{"compound": "sublimation 1/2 Al2(C5H9O2)2(Et)4(s) → AlC9H19O2(g) (C5H9O2 has SMILES [O-]CC1CCCO1)", "system": "molecular crystal, space group P21/c, 4 formula units per primitive cell", "method": "rev-vdW-DF2", "remark": "this method missed its lab check on differences between like compounds; this functional's sublimation energies depend on the pseudopotentials", "sublimation energy at 0 K without ZPE [kJ/mol]": 153.3, "enthalpy of sublimation at 298 K, estimated as the static sublimation energy minus 2RT [kJ/mol]": 148.4}
{"compound": "solid Zn(C14H28N3OS)2 (C14H28N3OS has SMILES CC(C)N(C(=O)N=C([S-])N(C(C)C)C(C)C)C(C)C)", "system": "molecular crystal, space group P21, 2 formula units per primitive cell", "method": "PBE0-D4//rev-vdW-DF2", "remark": "the same calculation in rev-vdW-DF2 missed its lab check on differences between like compounds", "sublimation energy at 0 K without ZPE [kJ/mol]": 150.6, "ΔH_sub(298 K) [kJ/mol]": 147.8, "D4 dispersion correction to the static sublimation energy [kJ/mol]": 181.8}
{"compound": "solid Nb(C5H15N2Si)2(NHtBu)(NtBu) (C5H15N2Si has SMILES CN(C)[N-][Si](C)(C)C)", "system": "molecular crystal, space group P21/c, 4 formula units per primitive cell, an ordered model of a disordered crystal", "method": "r2SCAN+rVV10//rev-vdW-DF2", "remark": "the same calculation in rev-vdW-DF2 missed its lab check on differences between like compounds", "sublimation energy at 0 K without ZPE [kJ/mol]": 132.9, "enthalpy of sublimation at 298 K, estimated as the static sublimation energy minus 2RT [kJ/mol]": 128.0}
{"compound": "solid Ru(C5Me5)(C11H11) (C11H11 has SMILES Cc1ccc(C)[c-]2cccc12)", "system": "molecular crystal, space group P21/c, 4 formula units per primitive cell", "method": "rev-vdW-DF2", "remark": "this method missed its lab check on differences between like compounds; this functional's sublimation energies depend on the pseudopotentials", "sublimation energy at 0 K without ZPE [kJ/mol]": 122.0, "enthalpy of sublimation at 298 K, estimated as the static sublimation energy minus 2RT [kJ/mol]": 117.1, "cohesive energy of the crystal relative to unrelaxed molecules [kJ/mol]": 125.7, "ΔE_intra (crystal conformation → relaxed gas-phase conformation) [kJ/mol]": -3.7}